Calculated properties

| Compound | Space group | Functional | Product of resistivity and electron mean free path along the least favourable axis [×10⁻¹⁶ Ω m²] |
|---|---|---|---|
| Zr3Co4Ga2 | No. 12 | r2SCAN | 41.6 |
| Sr3Cu2Ge3 | No. 63 | r2SCAN | 78.3 |
| Mg2Fe3As | R-3m | r2SCAN | 26.5 |
| La6Ir3Pt | No. 11 | r2SCAN | 39.3 |
| Au14SnAs | No. 38 | r2SCAN | 19.4 |
| MgCo2NiC | P4/mmm | r2SCAN | 128 |
| YCu2Zn10 | No. 69 | r2SCAN | 15.3 |
| Sr8Bi5As | No. 82 | r2SCAN+rVV10 | 48.4 |